CsAgCu₂I₄ (space group I222) | r2SCAN+rVV10 | b-axis hole mass mh,b 1.4 m_0 | mh* (∥ c) 2.2 m_0 | m*h,a 4.0 m_0